DFT results

According to r2SCAN+rVV10, a surface Hf atom (bonded to 6 O, and to C of the adsorbate; 3.3 Å below the adsorbate-free surface's top heavy atom) beside intact adsorbed CO on a-HfO2 with OH coverage of 6.7 nm⁻² (at a coverage of 0.84/nm²) (remark: one small patch, and a learned potential made the glass) has a minimum Hf–O bond length of 1.98 Å, a longest Hf–O bond length of 2.24 Å and a Hf(surface)-C(adsorbate) bond distance of 2.58 Å.